Computed values

r2SCAN ΔSCF on r2SCAN+rVV10 geometries gives a surface Al atom (bonded to 3 N and F; 1.8 Å below the adsorbate-free surface's top heavy atom) beside intact adsorbed AlMe2Cl on AlN(0001) with 0.75 F per top-layer Al atom (coverage 1.00 per nm²) (remark: its lab check passed, but had no case like this; the slab has an unscreened polarization field; the slab's own field lowers the top's lines by roughly 0.55 eV against the substrate's; its calibration, in a metal, may not carry over; at best metastable, as a reacted form is lower; a bond of the surface opens) an Al 2p3/2 BE (vs. E_vac of the adsorbate-free surface, one-point calibration to experiment) of 80.92 eV. RPBE ΔSCF on r2SCAN+rVV10 geometries predicts that a surface Al atom (bonded to 6 Al, and to Cl of the adsorbate; 0.4 Å above the adsorbate-free surface's top heavy atom) beside reacted Si2Cl6 (split into Cl5Si2 (on Al) and Cl (on Al)) on clean Al(111) (coverage 0.91 per nm²) (remark: its lab check passed, but had no case like this; other products may be lower) has a binding energy of the Al 2p3/2 photoemission line (zero at the Fermi level, calibrated using one measured line) of 73.04 eV and an Al 2p3/2 chemical shift referenced to the substrate's own Al 2p3/2 line of 0.40 eV.